Compound	Symmetry	Case	Functional	Remark	Result
cubic cobalt disilicide	Fm-3m	free-standing 3.07 nm thick (111) film, 30 atomic layers, Si termination top and bottom, bulk-truncated d_12(Si–Co) = 0.77 Å, ordered H adatoms (8.2 nm⁻²) on the top face only, 300 K, I ∥ [10-1]	RPBE on rescaled r2SCAN geometries	not checked against measurements	ballistic conductance per width 27.2 G₀/nm; ballistic conductance per cross-sectional area 0.678 ×10¹⁵ S/m²; ratio to the bulk's ballistic conductance per area 0.866; ratio to the bulk's conductivity (at the same constant relaxation time) 0.716; ratio to the clean film's ballistic conductance (along the same crystal direction) 0.925
bare GaAs(110)	-	reaction Zn (adatom) + Ga (top layer) → Zn (top layer) + Ga (adatom) (an adatom's exchange into the top layer), in-plane supercell area 1.35 nm²	r2SCAN+rVV10	not checked against measurements	reaction energy 0.15 eV
amorphous In-Ga-Zn oxide (In:Ga:Zn = 1:1:2)	-	In atom (bonded to 5 O at 2.03 to 2.30 Å), defect-free, quenched sample 2	DFT (r2SCAN)	such values missed their lab check, which had only other elements; a learned potential made the glass	quadrupole coupling C_Q of ¹¹⁵In -219 MHz; field-gradient asymmetry η 0.68
fluorinated β-Ga2O3(010), with 2.9 terminal F and 8.7 bridging F per nm²	-	surface Ga atom (bonded to 2 F and 3 O; 1.6 Å below the surface's top heavy atom; one of 4 alike)	r2SCAN ΔSCF on r2SCAN+rVV10 geometries	its lab check passed, but had no case like this; the surface is metastable, as it has a lower form; its calibration, in a metal, may not carry over	core-level Ga 2p3/2 binding energy (from the vacuum level, calibrated to one measured line) 1124.67 eV
reactant complex of the gas-phase protolysis MoCp(CO)2(NO) + HCOOH → Mo(HCOO)(CO)2(NO) + CpH	-	calculated as a singlet	PBE0-D3(BJ)//ωB97X-D3(BJ)	not checked against measurements	enthalpy at 298 K relative to the separated reactants -26.6 kJ/mol
(10-10) surface of GaN with one OH group bonded to each outermost gallium and one hydrogen atom to each outermost nitrogen	-	band of the bend of OH bonded to Ga (6 modes per cell), 1.0 nm² per periodic cell	r2SCAN+rVV10	not checked against measurements	infrared intensity (per cell, field normal to the surface) 170 km/mol
AlN (wurtzite), B content 4.17% of cation sites	-	(0001) growth plane, 0% biaxial strain, one quasi-random Al46B2N48 simulation cell, free of domain walls	DFT (LDA)	not checked against measurements	elastic constant C11 404 GPa; elastic constant C12 146 GPa; elastic constant C13 115 GPa; elastic constant C33 379 GPa; elastic constant C44 118 GPa
defect of charge +2 consisting of holes self-trapped as a peroxide in an amorphous oxide of indium, gallium and zinc in the atomic ratio 4:2:3	-	on atoms at most a few Å from an O site at the VB maximum, starting bond distances to Ga/Zn/Zn = 1.83/1.89/1.92 Å	DFT (r2SCAN)	a learned potential made the glass; not checked against measurements, and a related check on crystals missed; one site in one model; the holes would rather be in the valence band	transition level below conduction band (+2/0) 1.22 eV; transition level above valence band (+2/0) -0.20 eV
clean Si(001)-2×1	-	band of the As-H stretch of AsH2 bonded to Ge (the higher in wavenumber of 2 such; one mode per cell) at the reacting site after the step AsH3(g) → AsH2* + H* (at neighbouring atoms of two dimers in one row (bare Ge and bare Ge)), 2.4 nm² cell	r2SCAN+rVV10	the product may have lower forms	harmonic wavenumber 2155 cm-1; anharmonic wavenumber (Morse estimate) 2076 cm-1; harmonic wavenumber with D in place of H 1534 cm-1
SiO2 on the polar faces of 4H-SiC (model 4)	-	C atom (bonded to 4 Si at 1.88 to 1.90 Å; 2.6 Å from the defect's centre; 1.4 Å into the 4H-SiC from the interface at the Si face (0001) of 4H-SiC) at a C dangling bond (backed by three Si, a C adatom on the hollow site) (charge +1; 0.3 Å into the amorphous SiO2 from the interface at the Si face (0001) of 4H-SiC) in a stack	hybrid DFT (HSE06)	one small model of the interface	intrinsic-atomic-orbital (IAO) charge of C (ground state) -1.05 e
SiMe3(NMe2) adsorbed on α-cristobalite SiO2(101) with 4.9 single silanols per nm²	-	molecular adsorbate, areal density 0.61 nm⁻²	RPA@PBEsol//r2SCAN+rVV10	not checked against measurements	adsorption energy (negative if bound) -0.77 eV
As2Se3	C2/m	Cu on As's site, on the 4i site with 6 Se neighbours at a mean 2.68 Å	DD-RSH-CAM	less sure for a partly filled d or f shell; a charge may not be stable; a lower state may be missing; this method missed its lab check	transition level above valence band (-2/-4) 0.90 eV; transition level below conduction band (-2/-4) 0.04 eV
In-Ga-Zn oxide (amorphous, 5:1:6 metal atomic ratio)	-	O atom (bonded to 1 In and 3 Zn; 3.67 Å from the defect) at interstitial H (charge +1; as a hydroxyl; nearest metals Zn at 2.5 Å, Zn at 2.6 Å, In at 2.6 Å, In at 2.6 Å and In at 2.8 Å)	HSE06 on r2SCAN geometries	such values missed their lab check; a learned potential made the glass	quadrupole coupling C_Q of ¹⁷O -3.95 MHz
hydroxylated wurtzite ZnO(0001), with 5.6 bridging OH per nm²	-	reaction O-ZnEt* + N2O → O-Zn(OEt)* + N2 (oxidant's insertion; following O-H* + ZnEt2 → O-ZnEt* + C2H6; the grafted Zn is bonded to one O and one OH of the surface), 1.08 nm² cell	RPBE//r2SCAN+rVV10	not checked against measurements; the polar slab has an unscreened field	adsorption energy before reaction (negative if bound) 0.30 eV; reaction energy (from the separated reactants to the separated products) -2.28 eV; reaction energy (from the separated reactants to the adsorbed products, before desorption) -2.12 eV; desorption energy of the gaseous product -0.16 eV
amorphous InGaZnO4 with a low mass density of 5.24 g cm⁻³	-	O atom (neighbours Ga at 1.85 Å (which has 4 O), Zn at 1.91 Å (3 O), Zn at 2.06 Å (4 O), Zn at 2.08 Å (3 O); 3.04 Å from the defect) at an O vacancy (charge 0; the missing O was bonded to 1 Ga and 3 Zn; nearest metals Ga at 1.6 Å, Zn at 1.7 Å, Zn at 2.5 Å, Zn at 2.6 Å and Zn at 3.7 Å)	LAK ΔSCF on r2SCAN geometries	not checked against measurements; a learned potential made the glass	core-level O 1s binding-energy shift (relative to its element's mean in the defect-free film) 0.57 eV
bare Ru(0001)	-	surface Ru atom (bonded to 9 Ru, and to 2 C of the adsorbate; 0.1 Å above the adsorbate-free surface's top heavy atom; one of 2 alike) beside intact adsorbed HfCp2Me2, coverage 0.99 per nm²	r2SCAN on r2SCAN+rVV10 geometries	at best metastable, as a reacted form is lower	Bader charge of Ru (ground state) 0.06 e; Bader charge of Ru (with the core hole, counting its charge) -0.23 e; range of the initial-state Ru 3d5/2 shifts over the like atoms (highest less lowest) 0.07 eV